Calculations on an O atom (bonded to 1 In, 1 Ga and 1 Zn at 1.77 to 2.14 Å) in amorphous InGaZnO4 of low density (4.75 g/cm³) (defect-free, quenched sample 3) with HSE06 on r2SCAN geometries (remark: such values missed their lab check; a learned potential made the glass) yield a ¹⁷O quadrupole coupling constant (C_Q) of 4.29 MHz.